{"compound": "pristine W(110)", "system": "surface W atom (bonded to 10 W, and to I of the adsorbate; level with the adsorbate-free surface's top heavy atom; one of 6 alike) beside reacted TiI4 (split into I3Ti (on W) and I (on W)), at a coverage of 0.88/nm²", "method": "r²SCAN on r²SCAN+rVV10 geometries", "remark": "other products may be lower", "ground-state q_Bader(W) [e]": 0.01, "Bader atomic charge q(W) in the core-hole final state, hole charge counted [e]": -0.57}